First-principles data

V_O defect in amorphous Sn-Zn oxide, Sn/Zn = 1/1, mean of 3 O sites, each with 1 Sn + 2 Zn nearest neighbours
functional: hybrid DFT (HSE06)
remark: a learned potential made the glass; probably too shallow; leaves out levels buried in the valence band; some of its traps are shallow in r2SCAN, and may ionise in a larger cell
ε_def − E_CBM (occupied Kohn-Sham level), q = 0: -1.25 eV